{"compound": "Si: the Si(001) surface with 1 Ge, 1 O, 1 Si and 3 H added, structure 4da60a", "method": "PBEsol", "ΔE vs. initial structure [eV]": -3.64}